InAlPSb in R3m / r²SCAN / lattice parameter along the a axis 4.277 Å / lattice constant c 20.82 Å / mass density 4.448 g cm⁻³ / nearest-neighbor distance averaged over all atoms 2.490 Å / minimum interatomic distance 2.359 Å